Within DFT-r2SCAN, Y-site Ba (Ba_{Y}) in CaYCuTe3 (Cmcm) (1 in 6) is found to have a lattice constant a of 4.284 Å, a lattice constant b of 14.21 Å, a lattice constant c of 11.63 Å, a mean distance from the doped site to its 6 nearest neighbours of 3.304 Å and a change in volume per atom of 2.874 %.
V substituting for W (site 2 of 3) in Ta3W3C2N4 (P3m1) (16.7% V) was studied in r2SCAN+D3(BJ)+SOC, where its density of states within about 0.4 eV of the Fermi level equals 0.187 states/eV per atom.
SnSi3CGe3(010) (Amm2) (20.6 Å film) was studied in DFT-r2SCAN, where its work function equals 4.7 eV.
Cu6Zn5Al (Cmmm) was studied in DFT-r2SCAN, where its lattice constant a equals 4.104 Å, its lattice constant b equals 12.32 Å, its lattice constant c equals 5.933 Å, its density equals 8.138 g/cm³, its mean distance to the nearest neighbour equals 2.531 Å and its shortest distance between two atoms equals 2.529 Å.
A (001) thin film of YMnGe (about 14 Å thick (on the ordered crystal's own axes), with Mg for the outermost Y) was studied in DFT-HSE06, where its magnetic moment equals 1.3 μB/atom.
Within DFT-HSE06, neutral interstitial Ti (Ti_{i}) in Ti4P3 (I-43d) (28-atom cell) is found to have a density of states within about 0.4 eV of the Fermi level of 0.451 states/eV per atom.
RaGa2Br6 (R3) was studied in rVV10 (remark: without LO-TO splitting), where its highest zone-center phonon equals 284 cm-1.
LaGa6(101) (P4/nbm) (9.4 Å film) was studied in DFT-PBEsol, where its density of states within about 0.2 eV of the Fermi level equals 0.373 states/eV per atom.
Within v2-sregTM, a (10-10) film of MgSc3In2 (about 9 Å thick ({211} on the underlying cubic axes)) is found to have a work function of 3.7 eV.
Within DFT-r2SCAN, TaW2Mo(110) (F-43m) (9.0 Å film) (remark: doubtful) is found to have a density of states within about 0.2 eV of the Fermi level of 0.630 states/eV per atom.
Within DFT-HSE06, Fe-site Cu (Cu_{Fe}) (site 3 of 3) in Fe4CoNi11 (P4/mmm) (25% Cu) is found to have a density of states within about 0.4 eV of the Fermi level of 0.200 states/eV per atom, a spin polarisation near the Fermi level of -12.85 %, a net spin moment of the cell of 20.85 μB and a largest spin moment on one atom of 3.486 μB.
Mn3Ru2CoAs3 (Amm2) was studied in DFT-r2SCAN, where its calculated band gap equals 0.0 eV.